Simulation summary

1. thermal ALD of Ru on Ru(0001) from Ru(C6H6)(tmm), then CH3CH2I, then H2, doses: 10 Pa for 2 s then 100 Pa for 10 s then 100 Pa for 10 s, with 5 s purges, tmm: trimethylenemethane: a mean-field microkinetic model on r2SCAN+rVV10//rev-vdW-DF2 (worse than guessing on published processes) (remark: this model missed its lab check; the model has no sink for the precursor's carbon, so any that stays limits growth; self-limited growth, with solid C favoured) net Ru growth per cycle at 300 °C 2.5 atoms/nm²